DFT results

triclinic Sn2PbS3 (space group P-1), neutral missing S atom (site 1 of 3), 36-atom simulation cell by LDA -> computed maximum gap around the Fermi energy 0.814 eV, computed gap between the highest occupied and lowest unoccupied levels 0.814 eV
cubic AlAu2Zr(110) surface (space group Fm-3m), 4.6 Å thick layer by HSE06 -> DOS within ~0.2 eV of EF 0.550 states/eV per atom